Eu2AlTaO6 (Fm-3m) was studied in PBE, where its maximum magnetic moment on an individual atom equals 6.74 Bohr magnetons, its saturation magnetization equals 1.36 T and its energy gain of the FM state over the most stable alternative spin configuration equals 3 meV per magnetic atom.